{"compound": "Pb2ZrHfO6", "space_group": "R3m, no. 160", "system": "+1.6% uniaxial strain along [0001], other dimensions held", "method": "r2SCAN", "electron band mass [mₑ]": 0.37}
{"compound": "AgCrSSe", "space_group": "R3m, no. 160", "method": "PBE", "electron band mass [mₑ]": 0.38}
{"compound": "BaSrHf2O6", "space_group": "P4/mmm", "system": "-2% biaxial strain in the (001) plane", "method": "revTPSS", "electron band mass [mₑ]": 0.46}
{"compound": "CaSrTi2O6", "space_group": "Amm2", "method": "PBE", "electron band mass [mₑ]": 0.65}
{"compound": "Sc3InN4", "space_group": "C2/m, no. 12", "system": "-1.5% biaxial strain in the (001) plane", "method": "LDA", "electron band mass [mₑ]": 0.43}
{"compound": "SiO2", "space_group": "P6222", "method": "PBEsol", "electron band mass [mₑ]": 0.52, "expt.": "SiO2 (amorphous): electron mass = 0.5 m_e (film, tunnelling effective mass, thermally grown thin oxide, Fowler-Nordheim tunnelling)"}
{"compound": "GeSi2N4", "space_group": "Pm", "system": "-1.6% uniaxial strain along [001]", "method": "PBEsol", "electron band mass [mₑ]": 0.42}
{"compound": "CaZn2P2", "space_group": "P-3m1, no. 164", "method": "LDA", "electron band mass [mₑ]": 0.32}
{"compound": "calcite LuBO3", "system": "+2% biaxial strain in the (0001) plane", "method": "PBE+D3(BJ)", "electron band mass [mₑ]": 0.44}
{"compound": "Al5P4As", "space_group": "Imm2, no. 44", "method": "PBE", "remark": "doubtful", "electron band mass [mₑ]": 0.33}
{"compound": "Pb2HfTiO6", "space_group": "P4/mmm, no. 123", "method": "PBE", "remark": "doubtful", "electron band mass [mₑ]": 0.76}
{"compound": "matlockite PbFCl", "system": "at 2 GPa", "method": "PBE", "electron band mass [mₑ]": 0.41}
{"compound": "PbIn2O4", "space_group": "Ama2, no. 40", "method": "PBE", "remark": "doubtful", "electron band mass [mₑ]": 0.95}
{"compound": "CsCdP3O6", "space_group": "R3, no. 146", "method": "PBEsol", "electron band mass [mₑ]": 0.89}
{"compound": "Al3N2P", "space_group": "Amm2, no. 38", "method": "PBE+D4", "remark": "doubtful: it relaxed to a cell whose proportions differ from the given one's by over 8%", "electron band mass [mₑ]": 0.21}
{"compound": "Cd3ZnS4", "space_group": "Cm", "system": "+2.4% uniaxial strain along [100], other dimensions held", "method": "PBEsol", "electron band mass [mₑ]": 0.13}
{"compound": "K2PdC2", "space_group": "P-3m1, no. 164", "system": "-2.25% biaxial strain in the (10-10) plane, other dimensions held", "method": "PBEsol", "remark": "doubtful", "electron band mass [mₑ]": 0.33}
{"compound": "OsGa3", "space_group": "P42/mnm, no. 136", "method": "r2SCAN", "remark": "doubtful", "electron band mass [mₑ]": 0.58}
{"compound": "Y2TaAsO8", "space_group": "Cm", "system": "-3% biaxial strain in the (100) plane", "method": "PBE", "electron band mass [mₑ]": 1.77}
{"compound": "NaLuTi2O6", "space_group": "Amm2, no. 38", "system": "at 2.5 GPa", "method": "WC", "remark": "doubtful: the k-points may have missed a band edge, or a crossing of bands", "electron band mass [mₑ]": 1.26}
{"compound": "Ag2TaAsO6", "space_group": "R-3", "method": "r2SCAN", "electron band mass [mₑ]": 0.46}
{"compound": "ScGaGeSiO7", "space_group": "P1, no. 1", "method": "r2SCAN", "electron band mass [mₑ]": 0.47}
{"compound": "SiGeO4", "space_group": "P21, no. 4", "method": "r2SCAN", "electron band mass [mₑ]": 0.53}
{"compound": "ScBN2", "space_group": "R3, no. 146", "method": "PBE+D3(BJ)", "electron band mass [mₑ]": 0.42}
{"compound": "beta-NaS", "method": "PBEsol", "electron band mass [mₑ]": 0.49}
{"compound": "alpha-MoO3", "space_group": "Pnma, no. 62", "system": "+5.4% shear strain between [010] and [100]", "method": "LDA", "electron band mass [mₑ]": 0.73}
{"compound": "α-AsS", "system": "+3.6% shear strain between [010] and [001]", "method": "rev-vdW-DF2", "electron band mass [mₑ]": 0.75}
{"compound": "SnSi4", "space_group": "Cm", "system": "+1% biaxial strain in the (010) plane, other dimensions held", "method": "GLLB-SC", "electron band mass [mₑ]": 0.26}
{"compound": "CdInAlO4", "space_group": "R3m, no. 160", "method": "PBEsol", "electron band mass [mₑ]": 0.20}
{"compound": "Zr3Si5C8", "space_group": "P-4", "system": "+0.5% biaxial strain in the (100) plane", "method": "MS2", "electron band mass [mₑ]": 0.51}
{"compound": "Ta2O5", "space_group": "Cmmm", "system": "+2.4% biaxial strain in the (010) plane", "method": "GLLB-SC", "remark": "doubtful", "electron band mass [mₑ]": 0.55}
{"compound": "Ta3VO10", "space_group": "Amm2, no. 38", "method": "r2SCAN", "remark": "doubtful", "electron band mass [mₑ]": 1.53}